{"compound": "OH-terminated bixbyite In2O3(111) with a bridging OH density of 3.4 nm⁻²", "system": "surface In atom (bonded to 6 O; 1.7 Å below the adsorbate-free surface's top heavy atom) beside reacted HCl (split into Cl (on In) and H (on O)), adsorbed at an areal density of 0.56/nm²", "method": "PBEsol ΔSCF on r2SCAN+rVV10 geometries", "remark": "its lab check passed, but had no case like this; its calibration, in a metal, may not carry over; other products may be lower", "In 3d5/2 core-level binding energy (CLBE, from the surface's pre-adsorption vacuum level, aligned to one measured peak) [eV]": 448.55}